## O vacancy near the Si(001)/SiO2 boundary (model no. 3), 1.8 Å into the a-SiO2 from interface 1
r²SCAN results
remark: one site in one model; shallow levels aren't counted
Fermi-level-independent charge state within the band gap of Si: 0.00 e

## an N dangling bond (backed by two Si) with S in place of the N near the interface of Si3N4 on Si(001), 0.4 Å into the amorphous Si3N4 from interface 1
r²SCAN results
remark: one site in one model; shallow levels aren't counted; its depth differs with its charge
Fermi-level-independent charge state within the band gap of Si: 0.00 e

## O-substituted two-Si-backed N dangling bond in the interface region of Si2N2O on Si(001), 3.2 Å into the a-Si2N2O from interface 2
HISS results
remark: one site in one model; shallow levels aren't counted
Fermi-level-independent charge state within the band gap of Si: 0.00 e

## an O vacancy with added 2 H near the interface of HfO2/SiO2 on Si(001), 0.1 Å into the amorphous SiO2 from interface 1, the upper (001) face of Si against SiO2
TASK results
remark: one site in one model; shallow levels aren't counted
Fermi-level-independent charge state within the band gap of Si: 0.00 e

## near-interface regular Si-Si bond in Si4O5N2 on Si(001), 0.1 Å into the a-Si4O5N2 from interface 2
HISS results
remark: one site in one model; shallow levels aren't counted; a lower state of another sort isn't counted
Fermi-level-independent charge state within the band gap of Si: 0.00 e

## Si dangling bond backed by Si_2O, with added NH2, in the interface region of Al2O3 on a Si(001) substrate, d = 0.6 Å into Si, interface 2: lower Si(001)/Al2O3
r²SCAN results
remark: one site in one model; shallow levels aren't counted; a lower structure may be missing; the passivant also bonds to other atoms
Fermi-level-independent charge state within the band gap of Si: 0.00 e

## threefold-coordinated Si defect (bonded to three Si) to which O is added, near the interface of HfO2 on (001)-oriented Si, d = 0.7 Å into Si, interface 2: lower Si(001)/HfO2
r²SCAN results
remark: one site in one model; shallow levels aren't counted; a lower structure may be missing; the passivant also bonds to other atoms
Fermi-level-independent charge state within the band gap of Si: -1 e

## V_O near the interfaces of an Al2O3/SiO2 bilayer on Si(001), second SiO2/Al2O3 interface (3), 2.2 Å into the amorphous SiO2, mixed site with 1 Al and 1 Si bonds
HISS results
remark: one site in one model; shallow levels aren't counted
Fermi-level-independent charge state within the band gap of Si: 0.00 e